1. orthorhombic Al2ZnCu3 (001) (Imma), 6.3 Å thin film: r2SCAN+rVV10 (remark: doubtful: it includes the strain energy of another functional's geometry) surface energy σ 1.37 J/m2
2. HfZr5C4 (C2/m), (100) surface, 6.9 Å film: MACE-MPA-0 (machine-learned potential) surface energy σ 1.57 J/m2
3. orthorhombic NbZrSb (100) (Pnma), 11.0 Å thin film: optB88-vdW (remark: doubtful: it includes the strain energy of another functional's geometry) surface energy σ 2.14 J/m2
4. ScHfZn2 (Fm-3m), (110) surface, 4.6 Å film: hybrid DFT (HSE06) (remark: doubtful: it includes the strain energy of another functional's geometry) surface energy σ 1.48 J/m2